Calculated properties

According to B3LYP-D4/C-PCM with no outer waters, the aqueous [Mg(OH)(H2O)5]⁺ ion (octahedral, singlet) has a bond length from Mg to hydroxide of 1.960 Å, a shortest bond length from Mg to water of 2.124 Å and a longest bond length from Mg to water of 2.129 Å.